DFT results

Task: estimate the r2SCAN+rVV10 with HSE06 band edges result for a Te antisite on the S site (Te_S) in Cd₄Te₃S (Pmm2, orthorhombic) (in the growth that favours it most) (remark: Its formation energy is below zero at every Fermi level, so either the crystal takes up this defect in bulk, or a competing phase that would limit it isn't listed).
Answer: formation energy at the VBM for charge state 0 -0.13 eV

Q: What does r2SCAN with HSE06 band edges give for Cl replacing O (Cl_O) in cubic magnesium dioxide?
A: The number of unpaired electrons per defect of charge +1 is 0.00, the number of unpaired electrons per defect of charge 0 is 1 and the number of unpaired electrons per defect of charge -1 is 0.00.

Task: estimate the r2SCAN+rVV10 with HSE06 band edges result for a Cd-site vacancy (V_Cd) in CdS (cadmium monosulfide) (P6₃mc, hexagonal) (site 2b at 1/3 2/3 0.25) (remark: further charges may be stable).
Answer: ZPL energy for electron capture by the -1 charge state 0.95 eV, d_FC (electron capture, initial charge state -1) 0.44 eV, average phonon energy for electron capture in charge state -1 18 meV, Huang–Rhys factor (lower bound) for electron capture in the -1 charge state 24.0, classical barrier height E_b for radiationless electron capture at defect charge -1 0.15 eV and PL band maximum ħω_max for radiative capture of a CBM electron in charge state -1 0.51 eV

Q: What does r2SCAN with HSE06 band edges give for a Tb-site vacancy (V_Tb) in terbium erbium silver selenide TbErAg₂Se₄ (Cmm2, orthorhombic) (in the growth that favours it most) (remark: further charges may be stable)?
A: The formation energy at the VBM for charge state +2 is 2.69 eV, the formation energy at the VBM for charge state +1 is 2.22 eV, the formation energy at the VBM for charge state -1 is 2.53 eV, the formation energy at the VBM for charge state -2 is 2.55 eV and the formation energy at the VBM for charge state -3 is 2.80 eV.

Task: estimate the HSE06 hybrid DFT result for In on Cu's site in Cu2InAlSe4 (I-42m) (remark: further charges may be stable).
Answer: (+1/+2) thermodynamic transition level above the valence band edge 1.12 eV, (+1/+2) thermodynamic transition level below the conduction band edge 0.06 eV, (0/+1) thermodynamic transition level above the valence band edge 1.16 eV and (0/+1) thermodynamic transition level below the conduction band edge 0.01 eV

Task: estimate the HSE06 hybrid DFT result for the (100) surface plane of karrooite (magnesium dititanate) (terminated by MgTi₂O₅ over MgTi₂O₅, from the bulk band edges).
Answer: VBM depth below vacuum 7.7 eV

Q: What does r2SCAN with HSE06 band edges give for F replacing O (F_O) in defect spinel Ti₃Zn₂O₈ (site 24e at 0.11 0.14 0.39, in the growth that favours it most) (remark: further charges may be stable)?
A: The defect formation energy E^f for a mid-gap Fermi level is -1.10 eV.

Q: What does r2SCAN meta-GGA give for the (10-10) surface plane of barium yttrium titanium oxide Ba₆Y₂Ti₄O₁₇ (P6₃/mmc, hexagonal) (terminated by Ba₂O₄ (out of Ba₄Ti₄O₆) over 2 O, Ba₂Ti₄O₂ (out of Ba₄Ti₄O₆) and 8 O, from the bulk band edges)?
A: The VBM depth below vacuum is 5.8 eV.

Q: What does r2SCAN meta-GGA give for the (010) surface plane of ytterbium copper tungsten oxide YbCuW₂O₈ (P2/c, monoclinic) (terminated by 4 O over Yb)?
A: The average surface stress (f_xx + f_yy)/2 (positive in tension) is 1.0 N/m.

Q: What does HSE06 hybrid DFT give for a complex of Ge replacing Zr and an O-site vacancy (Ge_Zr–V_O) in monoclinic zirconium(IV) oxide (P2₁/c, monoclinic) (remark: shallow levels aren't counted)?
A: The highest stable charge state is 2 e and the lowest stable charge state is -2 e.

Q: What does r2SCAN with HSE06 band edges give for a H interstitial defect (Hᵢ) in Ca₂Se₃O₈ (P-1, triclinic)?
A: The E_ZPL (hole capture, initial charge -1) is 2.99 eV, the reorganisation energy λ for hole capture by a centre of charge -1 is 1.09 eV, the average vibrational quantum for hole capture by a center of charge -1 is 59 meV, the classical barrier height E_b for nonradiative h⁺ capture at q = -1 is 0.84 eV, the emission peak energy for radiative hole capture in charge state -1 is 1.91 eV and the emission FWHM at 300 K for hole capture in charge state -1 is 0.66 eV.

Task: estimate the r2SCAN with HSE06 band edges result for F replacing O (F_O) in cesium bismuth molybdenum oxide Cs₅BiMo₄O₁₆ (C2/c, monoclinic) (site 8f at 0.2 0.44 0.49).
Answer: (0/+1) thermodynamic transition level above the valence band edge 3.56 eV, (0/+1) thermodynamic transition level below the conduction band edge 1.31 eV, (−1/0) thermodynamic transition level above the valence band edge 4.35 eV and (−1/0) thermodynamic transition level below the conduction band edge 0.52 eV

Q: What does HSE06 hybrid DFT give for a complex of C replacing O and F replacing O (C_O–F_O) in c-diindium trioxide?
A: The E_bind for E_F at the CBM (positive means attraction) is 0.27 eV and the E_bind for neutral pair from neutral constituents (positive means attraction) is 0.16 eV.

Task: estimate the r2SCAN with HSE06 band edges result for O on As's site in ZnAlAsS (R3m) (in the growth that favours it most) (remark: further charges may be stable).
Answer: formation energy at the VBM for charge state +1 0.91 eV and formation energy at the VBM for charge state -1 4.16 eV

Task: estimate the HSE06 hybrid DFT result for the (01-1) surface plane of bismuth zirconium oxide BiZrO₄ (P-1, triclinic) (terminated by O over O and O, from the bulk band edges).
Answer: E_vac − E_CBM 4.4 eV

Task: estimate the r2SCAN+rVV10 with HSE06 band edges result for Cs on Ac's site in Cs2Ac2ZrSe6 (C2/m) (in the growth that favours it most) (remark: further charges may be stable).
Answer: defect formation energy E^f for a mid-gap Fermi level 1.37 eV